Calculated properties

| crystal | symmetry | case | functional | remark | result |
|---|---|---|---|---|---|
| free-standing α-Al2O3(01-12) slab (corundum, R-3c) with 8 cation layers | - | Miller indices for a 4.8 × 4.8 × 13.0 Å cell, 2×2 supercell, unpassivated, 2 Mg_Al + 1 V_O per 97 Å² cell, dopants in the subsurface cation layer | r2SCAN+rVV10 | this method missed its lab check; includes a move of the O vacancy to the surface | ΔE_seg from the slab center, negative if favorable -0.987 eV per Mg |
| fluorine incorporated in place of oxygen in the amorphous Ga2O3 network | - | charge: +1, species: fluoride, F neighbors: Ga 1.83 Å, Ga 1.98 Å | r²SCAN | a learned potential made the glass | harmonic wavenumber of the highest localised defect vibration (host immobilised) 522 cm-1; Bader charge q_Bader of that F -0.77 e |
| F diffusion into the Mo(111) surface | - | F areal density 1.9 nm⁻², from the energetically preferred site in the top 2.15 Å to that 2.15–4.3 Å below the surface | BEEF-vdW + harmonic transition-state theory on rescaled rev-vdW-DF2 geometries and vibrations | not checked against measurements | decadic logarithm of the 200 °C rate coefficient in s⁻¹ 5.0; decadic logarithm of the 300 °C rate coefficient in s⁻¹ 6.3; decadic logarithm of the 400 °C rate coefficient in s⁻¹ 7.2 |
| amorphous In-Zn oxide (In:Zn = 5:1) | - | In atom (bonded to 5 O at 2.07 to 2.16 Å), defect-free, quenched sample 3 | r²SCAN | such values missed their lab check, which had only other elements; a learned potential made the glass | C_Q(¹¹⁵In) 246 MHz; EFG asymmetry parameter η 0.07 |
| copper | Fm-3m, cubic | pair of substitutional Mn and S atoms on the Cu sublattice, cell with 108 lattice sites, actual separation 2.50 Å, nominal site separation 2.53 Å, 4 mutual host neighbours | r²SCAN | this method missed its lab check on indium's pairs in Cu and Ag | binding energy of the complex (positive if association is favoured) 0.107 eV |
| low-density non-crystalline InGaZnO4 (mass density 5.53 g/cm³) | - | O atom (neighbours Ga at 1.81 Å (which has 4 O), Ga at 1.83 Å (4 O), In at 2.18 Å (6 O)), quenched sample no. 5, free of defects, convolved with a 1 eV broadening function, energies calibrated on the observed peak of ZnO | r2SCAN with half a core hole | such values missed their lab check; a learned potential made the glass | O K-edge onset energy (σ = 0.25 Mb) 532.38 eV; O K-edge XAS intensity-weighted average energy (IWAE, 528–548 eV) 539.21 eV; energy of the 1st of 3 peaks in the oxygen K-edge X-ray absorption spectrum 534.3 eV; O K-edge absorption peak energy (2nd of 3 peaks) 537.4 eV; O K-edge XANES peak position (peak 3 of 3) 544.9 eV |
| bare (0001)-oriented β-Si3N4 surface | - | C atom (bonded to 2 H, C and Al; one of 2 alike) of intact adsorbed AlEt3, adsorbate coverage of 0.67 per nm² | HSE06 ΔSCF on r2SCAN+rVV10 geometries | its lab check passed, but had no case like this; the surface is metastable, as it has a lower form; at best metastable, as a reacted form is lower | C 1s binding energy (referenced to the vacuum level of the adsorbate-free surface, calibrated to one measured line) 289.53 eV |
| SiH adsorbed on Si-terminated Mo3Si(110) precovered with 5.9 O per nm² | - | 1.35 nm² cell | rev-vdW-DF2 | - | nearest-neighbor distance from adsorbate Si to surface Si 2.43 Å; shortest Si–Mo bond length between adsorbate and surface 2.52 Å; r(Si–H) within the adsorbate 1.49 Å |
| amorphous oxide of In and Zn in the atomic ratio 1:1 | - | In atom (bonded to 6 O; 3.87 Å from the defect) at an O vacancy with one H 4.1 Å away (charge -1; as H on metal; the missing O was bonded to 2 In and 2 Zn; the metals nearest to the vacant site are Zn at 1.6 Å, In at 1.8 Å, In at 2.5 Å, In at 3.1 Å and Zn at 3.3 Å) | HSE06 on r2SCAN geometries | such values missed their lab check, which had only other elements; a learned potential made the glass; metals trap two of the electrons, and in HSE06 such forms are almost never as stable as charge +1 | C_Q(¹¹⁵In) 206 MHz |
| decomposition of surface-bound CH3CH2I to surface-bound CH3CHI and H on Rh(111) with 6.0 coadsorbed Cl atoms per nm² | - | 1.01 nm² surface supercell | RPBE//rev-vdW-DF2 | not checked against measurements | ΔE_rxn (species adsorbed separately) 0.85 eV |
| monoclinic zirconium oxide | P21/c, monoclinic | Ga_Zr-Cl_O, charge -1, spin 1/2, on the O site with 3 Zr at a mean 2.09 Å, about C1 symmetry, nucleus: Zr with 7 O at 2.05 to 2.30 Å, 5.64 Å from the atom with the most spin | r2SCAN on HSE06 geometries | not checked against measurements; this charge is never the stable one | ⁹¹Zr quadrupole coupling constant C_Q -25.7 MHz |
| niobium mononitride | P-6m2, hexagonal | Ir impurity, Δμ_i ≤ 0 and vacancy E_f ≥ 0 as the only bounds on the rich limits, no limits from other compounds | r²SCAN | not checked against measurements | equilibrium activation energy for diffusion by the interstitial mechanism, relative to its most stable site (Nb-rich limit) 8.50 eV; equilibrium activation energy for diffusion by the interstitial mechanism, relative to its most stable site (N-rich limit) 11.16 eV |
| gas-phase dissociative ionization e⁻ + NbF4(NEtMe) → NbF3(NEtMe) + F⁺ + 2 e⁻ | - | - | B2GP-PLYP-D3(BJ)//ωB97X-D3(BJ) | not checked against measurements | thermochemical threshold E_th(0 K) 22.68 eV |
| (10-10) surface of AlN with one NH2 group bound to each outermost aluminum atom and one hydrogen atom to each outermost nitrogen atom | - | Cl atom (bonded to B; accepting an H bond from N; one of 2 alike) of intact adsorbed BCl3, adsorbate coverage of 1.08 per nm² | r2SCAN ΔSCF on r2SCAN+rVV10 geometries | not checked against measurements | Cl 2p3/2 BE shift (reference: Cl attached to B in BCl3 vapor) -3.49 eV; Cl 2p3/2 binding-energy shift excluding final-state relaxation, relative to Cl bound to B in gaseous BCl3 -2.08 eV; Cl 2p3/2 BE shift due to final-state effects, referenced to Cl bound to B in BCl3 vapor -1.41 eV |
| TiN(111), with a full layer of NH in the places of the next N | - | O atom (bonded to C) of intact adsorbed CO, coverage 1.08 per nm² | RPBE ΔSCF on r2SCAN+rVV10 geometries | not checked against measurements; an idealized termination; a bond of the surface opens; the hole is probably overscreened in this small cell | O 1s binding energy shift relative to O bonded to C in gas-phase CO (work function of the adsorbate-free surface added) -6.57 eV |
| adsorbed N2H4 on Me-amd-precovered (2.5 nm⁻²) Ir(111) | - | 1.61 nm² cell, Me-amd: N,N'-dimethylacetamidinate | optB88-vdW//rev-vdW-DF2 | the same calculation in rev-vdW-DF2 missed its lab check on clean surfaces; the clean surface's cell may differ in width | change in E_ads with respect to the pristine surface (positive = less strongly bound) 0.34 eV |
| quartz (silicon dioxide) | P3221, trigonal | Li_i-B_Si, charge -1, spin 1/2, about C1 symmetry, nucleus: O with 2 Si at 1.59 to 1.66 Å, 1.66 Å from the atom with the most spin | PBEsol on HSE06 geometries | this charge is never the stable one | ¹⁷O isotropic hyperfine coupling constant -28.9 MHz; anisotropic ¹⁷O hyperfine coupling constant b (A∥ = a + 2b) -3.07 MHz; C_Q(¹⁷O) -5.23 MHz; net unpaired spin inside the atomic Voronoi polyhedron 0.026 electrons |
| 2H-WSe2 (P63/mmc) with Sb on 2.08% of the Se sites (6.7×10²⁰ cm⁻³) | - | bulk layered crystal, periodic array of neutral dopants, at the undoped r2SCAN+rVV10 lattice, no spin-orbit coupling | r2SCAN on r2SCAN+rVV10 geometries | not checked against measurements; the sampled k-points may miss some valleys | VBM position above E_F 0.240 eV; conduction band minimum relative to the Fermi level 1.335 eV |
| isolated Ti adatom on strained Al(111) (in-plane ε_xx = ε_yy = −1.5%) | - | - | r2SCAN+rVV10 | - | d_min(adatom–Al) at the lowest-energy adsorption site 2.59 Å; adatom z coordinate at its ground-state site, with the clean surface's topmost atom at z = 0 1.92 Å; size of the adatom's Hirshfeld spin moment at its lowest-energy binding site 2.06 Bohr magnetons |
| amorphous oxide of Ga and Zn in the atomic ratio 2:1 | - | O atom (bonded to 2 Ga and 2 Zn; 2.47 Å from the defect) (the lower in coupling of 2 such) at an O vacancy with one H 2.5 Å away (charge -1; as H on metal; the missing O was bonded to 2 Ga and 2 Zn; the metals nearest to the vacant site are Zn at 1.6 Å, Ga at 2.1 Å, Ga at 2.2 Å, Zn at 2.4 Å and Ga at 3.6 Å) | HSE06 on r2SCAN geometries | such values missed their lab check; a learned potential made the glass; metals trap two of the electrons | NQCC C_Q for ¹⁷O -3.25 MHz |
| Mo(PF3)6 on the Si-terminated (110) surface of Mo5Si3 | - | - | r2SCAN+rVV10//rev-vdW-DF2 | the same calculation in rev-vdW-DF2 missed its lab check on binding energies | ΔG of adsorption at 200 °C and a pressure of 10 Pa, harmonic adsorbate model 0.80 eV; ΔG of adsorption at 300 °C and a pressure of 10 Pa, harmonic adsorbate model 1.07 eV; ΔG of adsorption at 400 °C and a pressure of 10 Pa, harmonic adsorbate model 1.34 eV |
| amorphous oxide of In and Ga in the atomic ratio 2:1 | - | O atom (bonded to 2 In and 1 Ga at 1.85 to 2.16 Å), defect-free, melt-quenched sample 3 | r²SCAN | such values missed their lab check; a learned potential made the glass | NQCC C_Q for ¹⁷O 5.06 MHz; EFG asymmetry parameter η 0.09 |
| a-In–Ga–Zn–O with cation ratio In:Ga:Zn = 1:4:1 | - | In atom (bonded to 5 O; 3.62 Å from the defect) at an O vacancy holding one H (charge +1; as H on metal; the missing O was bonded to 3 Ga; nearest metals Ga at 1.8 Å, Ga at 2.0 Å, Ga at 2.5 Å, Ga at 3.4 Å and In at 3.6 Å) | r²SCAN | not checked against measurements; a learned potential made the glass; without the cell's charged background, about 0.2 eV higher per unit of positive charge; with the core hole its sign may differ | initial-state contribution to the In 1s binding energy shift from the average over In atoms in the defect-free film -0.08 eV; change in the atom's initial-state In 1s binding energy on introducing the defect 0.07 eV |
| F-43m phase of ZnSe with P-for-Se substitution at 6.25% of the Se positions (doping level 1.4×10²¹ cm⁻³) | - | periodic neutral impurities, r2SCAN lattice of the undoped host, spin-orbit coupling neglected | TASK on r2SCAN geometries | not checked against measurements | host-core-aligned shift of the valence band maximum (VBM) with doping 0.216 eV; retained spectral weight at the valence band maximum (VBM) 89 %; VBM weight on P 12 %; CBM energy of the doped crystal relative to the pristine CBM, after alignment at the host cores 0.162 eV; retained spectral weight at the conduction band minimum (CBM) 99 %; CBM weight on P 3.0 % |
| amorphous In-Ga-Zn oxide (In:Ga:Zn = 2:1:1) | - | O atom (bonded to 1 In, 1 Ga and 2 Zn; 2.80 Å from the defect) at an O vacancy holding one H (charge -1; as H on metal; the missing O was bonded to 2 In and 1 Ga; nearest metals In at 2.0 Å, In at 2.1 Å, Ga at 2.1 Å, Zn at 2.7 Å and Zn at 3.2 Å) | r²SCAN | not checked against measurements; a learned potential made the glass; it may ionize in a larger cell; metals trap two of the electrons, and in HSE06 such forms are almost never as stable as charge +1; without the cell's charged background, about 0.2 eV higher per unit of positive charge; with the core hole its sign may differ | initial-state contribution to the O 1s binding energy shift from the average over O atoms in the defect-free film 0.30 eV; change in the atom's initial-state O 1s binding energy on introducing the defect -0.25 eV |
| excess Ta atom in non-crystalline W39Si23N38 | - | inserted into the largest voids, then relaxed, average over sites | PBEsol on r2SCAN geometries | the same calculation in r2SCAN missed its lab check; a learned potential made the glass; the glass settled further at some sites; other atoms move most in some hops; single hops understate the barrier to diffusion | lowest single-hop migration barrier 1.82 eV; solution energy at the saddle point of the lowest-barrier hop, relative to bulk Ta 0.89 eV |
| rutile germanium oxide | - | H_i-N_O, charge +1, Cs symmetry, local vibrational mode: the 2nd highest of 3, a bend or wag of H across its bond to O | r²SCAN | - | proportion of the vibrational mode's kinetic energy localised on the hydrogen of the defect 0.96; fractional contribution to the kinetic energy of the mode from one oxygen atom located 0.99 Å from the defect hydrogen 0.02; inclination to the c axis of the motion of the hydrogen atom in the defect 90 ° |
| amorphous oxide of In and Ga in the atomic ratio 1:1 | - | O atom (bonded to 2 In and 1 Ga; 2.54 Å from the defect) at interstitial H (charge -1; as H on metal; nearest metals In at 1.8 Å, In at 2.1 Å, Ga at 2.7 Å, In at 3.2 Å and Ga at 3.4 Å) | LAK on r2SCAN geometries | such values missed their lab check; a learned potential made the glass; usually not the lowest form at this charge; includes a lasting rearrangement of the glass | NQCC C_Q for ¹⁷O 4.42 MHz |
| aqueous-phase [Ba(H2PO4)(H2O)8]+ | - | capped square antiprismatic, singlet, ligand bound by 1 phosphoryl O, protonated at phosphoryl O ×2; ligand, in any protonation state: phosphate | ωB97M-V/SMD//B3LYP-D4 with no outer waters | - | E_HOMO -10.620 eV; ε_LUMO (orbital may be diffuse) 0.272 eV; continuum solvation energy -387.4 kJ mol⁻¹; dipole moment about the center of mass 20.82 D |
| SiH2I2 adsorbate on a CoSi(100) slab with Co/Si termination and 1.9 preadsorbed C5H5 per nm² | - | 1.56 nm² surface supercell | rev-vdW-DF2 | this method missed its lab check on clean surfaces; it may split as it lands; an adsorbate has partly split; an adsorbed state may be short-lived; the clean surface's cell may differ in width | change in E_ads with respect to the pristine surface (positive = less strongly bound) 0.01 eV |
| amorphous In-Zn oxide (In:Zn = 2:1) | - | In atom (bonded to 6 O; 3.76 Å from the defect) at an O vacancy holding one H (charge -1; as H on metal; the missing O was bonded to 3 In; nearest metals In at 1.7 Å, In at 1.9 Å, In at 2.2 Å, In at 3.3 Å and In at 3.7 Å) | r²SCAN | not checked against measurements; a learned potential made the glass; it may ionize in a larger cell; metals trap two of the electrons, and in HSE06 such forms are almost never as stable as charge +1; without the cell's charged background, about 0.2 eV higher per unit of positive charge; with the core hole its sign may differ | initial-state contribution to the In 1s binding energy shift from the average over In atoms in the defect-free film 0.54 eV; change in the atom's initial-state In 1s binding energy on introducing the defect 0.08 eV |
| reaction Si2Cl6* → SiCl2SiCl3* + Cl* on Si-terminated IrSi(011) (axes b < a < c) precovered with 7.6 Cl per nm² | - | 1.57 nm² surface supercell | harmonic transition-state theory on r2SCAN+rVV10//rev-vdW-DF2 | the same calculation in rev-vdW-DF2 missed its lab check on clean surfaces' barriers; the layer rearranges into a higher form than its reference, and a lower one may exist; may be too fast, as any rise to the separated fragments isn't counted | log10 k_fwd (s⁻¹) at 200 °C -14.6; log10 k_fwd (s⁻¹) at 300 °C -10.1; log10 k_fwd (s⁻¹) at 400 °C -6.9; base-10 logarithm of the reaction probability per incident gas molecule at 300 °C, if not blocked by the layer -23.4 |